formula  case  method  remark  result
SiO2(101) (α-cristobalite, single SiOH: 4.9 nm⁻²)  C atom (in a molecule with no bond to the surface; bonded to 3 H and O; one of 3 alike) of intact adsorbed PO(OMe)3, surface coverage 0.61 nm⁻²  r²SCAN+rVV10  -  bond distance R(C–H) 1.09 angstrom; bond distance R(C–O) 1.44 angstrom; height h above the top non-H atom of the adsorbate-free slab 2.8 angstrom
acetic acid adsorbed on Si(100)-(2×1), with one Br on each dimer atom  adsorbed without dissociation, 0.85/nm²  r²SCAN+rVV10  -  E_def,surf 0.01 eV; E(adsorbate in adsorbed geometry) − E(relaxed free adsorbate) 0.00 eV; interaction energy between the deformed adsorbate and the deformed surface -0.33 eV; E_ads,nl (nonlocal dispersion part of the adsorption energy) -0.16 eV
bare MgO(100)  surface Mg atom (bonded to 5 O, and to O of the adsorbate; 0.1 Å above the adsorbate-free surface's top heavy atom; one of 4 alike) beside intact adsorbed Si(OEt)4, coverage 0.71 per nm²  r²SCAN ΔSCF on r²SCAN+rVV10 geometries  its lab check passed, but had no case like this; its calibration, in a metal, may not carry over  EB(Mg 2p3/2) (adsorbate-free surface E_vac = 0, calibrated to one experimental line) 53.75 eV
fluorinated wurtzite ZnO(10-10) with 11.9 F per nm²  C atom (bonded to 3 H and C) of intact adsorbed EtSH, surface coverage 0.75 nm⁻²  HSE06 ΔSCF on r²SCAN+rVV10 geometries  not checked against measurements; the surface is metastable, as it has a lower form; a bond of the surface opens  C 1s core-electron binding energy shift (ΔCEBE) from C bonded to 3 H and C in an isolated EtSH molecule 0.62 eV